Computed values

Calculations on InSiP (R3m) with SCAN yield a hole mass (harmonic mean over directions) of 0.243 m_e.

Calculations on ZrSiS (P4/nmm) (-2% biaxial strain in the (110) plane) with PET-OMat-S+D3(BJ) (machine-learned potential) yield a lowest optical phonon at the zone centre (negative if imaginary) of 139.2 cm⁻¹.